First-principles data

MgAl2O4 spinel (Fd-3m), As on O's site, in the growth that favours it most, with chemical potentials relative to the elements of -0.06 eV for As and -4.78 eV for O / r2SCAN with HSE06 band edges (remark: an unsure finite-size correction; not checked against measurements) / formation energy with Fermi level at valence band top (charge +3) -3.04 eV
fluorine-on-oxygen substitutional defect in amorphous indium-gallium-zinc oxide (In:Ga:Zn molar ratio of 5:1:3), mean over 3 sites with 2 In + 2 Zn around the replaced O / HSE06 (remark: a learned potential made the glass; not checked against measurements; some sites trap no further electrons; some of its traps are shallow in r2SCAN, and may ionise in a larger cell) / transition level below conduction band (+1/-1) -1.26 eV